Calculated properties

Q: What does rev-vdW-DF2 give for a 3-layer stack of α-In2Se3-type In2S3 (fourfold side up) in AcBbA BaCcB CbAaC stacking (site order: bottom to top, uppercase = anion) (remark: not checked against measurements; rough, as the gap is nearly or fully closed)?
A: The distance between neighboring atomic planes at the interface of layers 1 and 2 from the bottom is 2.959 angstrom and the distance between neighboring atomic planes at the interface of layers 2 and 3 from the bottom is 2.959 angstrom.

Q: What does r²SCAN give for the B-N interstitial pair in Mo (molybdenum) (space group No. 229) (supercell of 108 sites, d(B–N) = 2.86 Å, 2 host neighbors in common, CN(B–Mo) = 6, CN(N–Mo) = 6) (remark: not checked against measurements; the interaction reaches far, so further shells and periodic images may matter)?
A: The pair binding energy (positive when binding is favorable) is 0.390 eV.